First-principles data

| Compound | System | Method | Remark | ¹⁷O C_Q [MHz] |
|---|---|---|---|---|
| amorphous oxide with a metal composition of In:Ga:Zn = 1:3:6 | O atom (bonded to 1 Ga and 2 Zn; 3.68 Å from the defect) at interstitial H (charge -1; as a hydroxyl; nearest metals Zn at 2.4 Å, Zn at 2.4 Å, Zn at 2.6 Å, Ga at 2.7 Å and Ga at 2.8 Å) | HSE06 on r2SCAN geometries | such values missed their lab check; a learned potential made the glass; metals trap two of the electrons, and in HSE06 such forms are almost never as stable as charge +1; includes a lasting rearrangement of the glass | 5.81 |